Simulation summary

* clean (-111) face of HfO2 in the monoclinic phase, surface Hf atom (bonded to 6 O, and to S of the adsorbate; 1.1 Å below the adsorbate-free surface's top heavy atom) beside intact adsorbed H2S, 0.76 nm⁻² coverage: HSE06 ΔSCF on r2SCAN+rVV10 geometries (remark: its lab check passed, but had no case like this; its calibration, in a metal, may not carry over; at best metastable, as a reacted form is lower; less sure for a transition metal in a compound) core-level Hf 4f7/2 binding energy (from the vacuum level of the adsorbate-free surface, calibrated to one measured line) 21.79 eV
* β-Si3N4(0001) (6.0 NH2/nm², 6.0 NH/nm²), Hf atom (in H4HfN2; bonded to 2 N, and to 4 N of the surface) of the adsorbed product of the step N-H* + N-Hf(NH2)3* → (N)2Hf(NH2)2* + NH3 (earlier: HfCl4 binds at N-H and loses Cl as HCl, then NH3 replaces the grafted group's Cl with NH2, releasing HCl (three times)), 0.67 nm⁻² coverage: HSE06 ΔSCF on r2SCAN+rVV10 geometries (remark: its lab check passed, but had no case like this; its calibration, in a metal, may not carry over; the product may have lower forms; less sure for a transition metal in a compound) core-level Hf 4f7/2 binding energy (from the vacuum level of the adsorbate-free surface, calibrated to one measured line) 19.35 eV
* dehydrated amorphous SiO2 surface exposing strained silicon atoms and bearing 1.4 free OH groups per square nanometer, Hf atom (in Cl3Hf; bonded to 3 Cl, and to O of the surface) of reacted HfCl4 (split into Cl3Hf (on O) and Cl (on Si)), 0.69 nm⁻² coverage: HSE06 ΔSCF on r2SCAN+rVV10 geometries (remark: its lab check passed, but had no case like this; one small patch, and a learned potential made the glass; the surface is metastable, as it has a lower form; its calibration, in a metal, may not carry over; other products may be lower; less sure for a transition metal in a compound) core-level Hf 4f7/2 binding energy (from the vacuum level of the adsorbate-free surface, calibrated to one measured line) 23.40 eV